{"compound": "wurtzite MgO", "space_group": "P63mc", "method": "RPBE", "total energy with respect to the NaCl-type structure [meV/atom]": 101.9}
{"compound": "GeS (germanium(II) sulfide)", "space_group": "P6_3/mmc", "method": "PET-MAD-S 1.6 (machine-learned potential)", "remark": "doubtful: it includes the strain energy of another functional's geometry", "total energy with respect to the NaCl-type structure [meV/atom]": 61.80}